First-principles data

* Hg2P2O7·2H2O (space group No. 2), electrons as charge carriers: HSE06 with spin–orbit coupling highest power factor over relaxation time (300 K) 2.9 ×10¹⁰ W/(m K² s), highest power factor over relaxation time (600 K) 8.1 ×10¹⁰ W/(m K² s), highest power factor over relaxation time (900 K) 14 ×10¹⁰ W/(m K² s)